DFT results

amorphous phase of InGaZnO4 (3 K/ps quench), Ga atom (bonded to 4 O; 2.34 Å from the defect) at interstitial H (charge +1; as a hydroxyl; nearest metals Ga at 2.3 Å, In at 2.5 Å, In at 2.8 Å, In at 3.1 Å and Zn at 3.2 Å)
functional: LAK on r²SCAN geometries
remark: such values missed their lab check; a learned potential made the glass
quadrupole coupling C_Q of ⁷¹Ga: 16.2 MHz